Simulation summary

TiAl3O6 in #146
functional: MACE-MPA-0 (machine-learned potential)
elastic constant C44: 99.51 GPa
Poisson's ratio (Voigt–Reuss–Hill average): 0.280
longitudinal acoustic velocity (polycrystalline average): 9.440 km/s
transverse elastic wave velocity in the polycrystal: 5.218 km/s
θD from the mean sound velocity: 826.9 K